| Formula | Space group | Theory | Result | lab value |
|---|---|---|---|---|
| Heusler MnCo₂Ge | - | DFT-PBEsol | density of states N(E) averaged over approximately E_F ± 0.4 eV 0.404 states/eV per atom; electron spin polarization in an energy window around E_F 60.24 %; highest spin moment of any atom 2.993 μ_B; magnetocrystalline anisotropy energy (positive for an easy axis) 0.000 meV/atom; magnetocrystalline anisotropy energy density (positive for an easy axis) 0.000 MJ/m³; atomic orbital magnetic moment (most magnetic element) 0.016 μ_B | ordered moment 3.6 μB (L21, for Mn) |
| PdAl₂ | Fm3̄m | TASK | density of states N(E) averaged over approximately E_F ± 0.4 eV 0.346 states/eV per atom | - |
| B2 HfRu | - | DFT (LDA) | density of states N(E) averaged over approximately E_F ± 0.4 eV 0.276 states/eV per atom | - |
| Y2RuZnB | P4/mmm | DFT-HSE06 | density of states N(E) averaged over approximately E_F ± 0.4 eV 0.458 states/eV per atom | - |